Simulation summary

Within rev-vdW-DF2, H at a subsurface interstitial site of Al-terminated NiAl(100) (1.5 H atoms/nm², most stable site 2.15 to 4.3 Å deep) is found to have a lowest of the three H normal-mode frequencies in a rigid host of 671 cm⁻¹, a H vibrational frequency (second highest of three modes, frozen lattice) of 679 cm⁻¹ and a highest of the three vibrational frequencies of H (host atoms fixed) of 1368 cm⁻¹. Within rev-vdW-DF2, Al-terminated θ-CuAl₂(001) with subsurface interstitial H (1.4 H atoms/nm², most stable site 2.15 to 5 Å deep) is found to have a lowest of the three H normal-mode frequencies in a rigid host of 512 cm⁻¹, a H vibrational frequency (second highest of three modes, frozen lattice) of 597 cm⁻¹ and a highest of the three vibrational frequencies of H (host atoms fixed) of 1789 cm⁻¹. Within rev-vdW-DF2, H occupying interstitial sites beneath the TiN(100) surface (the most weakly bound atom of an adsorbed layer of 9.8 H atoms/nm² (7 per cell), with the others left on the surface, most stable site up to 2.15 Å deep) (remark: metastable, as a structure with two adatoms bonded lies lower) is found to have a lowest of the three H normal-mode frequencies in a rigid host of 749 cm⁻¹, a H vibrational frequency (second highest of three modes, frozen lattice) of 1266 cm⁻¹ and a highest of the three vibrational frequencies of H (host atoms fixed) of 1924 cm⁻¹. the saddle point for H migration into the Mo(110) surface (the most weakly bound atom of an adsorbed layer of 10.7 H atoms/nm² (6 per cell), with the others left on the surface, between its most stable site on the surface and that up to 2.15 Å deep) was studied in rev-vdW-DF2 (remark: rough, as the saddle is mainly a motion of other atoms; the saddle leads to a state with another adatom moved), where its lower transverse-mode frequency of hydrogen in the rigid-lattice approximation equals 1286 cm⁻¹ and its H vib. freq. (fixed host, higher of 2 modes ⊥ to path) equals 1569 cm⁻¹. subsurface interstitial H under the Pd(111) surface (the most weakly bound atom of an adsorbed layer of 15.1 H atoms/nm² (9 per cell), with the others left on the surface, most stable site up to 2.15 Å deep) was studied in rev-vdW-DF2, where its lowest of the three H normal-mode frequencies in a rigid host equals 423 cm⁻¹, its H vibrational frequency (second highest of three modes, frozen lattice) equals 459 cm⁻¹ and its highest of the three vibrational frequencies of H (host atoms fixed) equals 467 cm⁻¹. the H adatom on W(110) (the most weakly bound atom of an adsorbed layer of 10.5 H atoms/nm² (6 per cell), with the others left on the surface, most stable site) was studied in rev-vdW-DF2, where its lowest of the three H normal-mode frequencies in a rigid host equals 725 cm⁻¹, its H vibrational frequency (second highest of three modes, frozen lattice) equals 868 cm⁻¹ and its highest of the three vibrational frequencies of H (host atoms fixed) equals 1270 cm⁻¹. the transition state for diffusion of H into the ferromagnetic Ni(111) surface (the most weakly bound atom of an adsorbed layer of 14.7 H atoms/nm² (7 per cell), with the others left on the surface, between its most stable site up to 2.15 Å deep and that 2.15 to 4.3 Å deep) was studied in rev-vdW-DF2, where its lower transverse-mode frequency of hydrogen in the rigid-lattice approximation equals 1659 cm⁻¹ and its H vib. freq. (fixed host, higher of 2 modes ⊥ to path) equals 1667 cm⁻¹.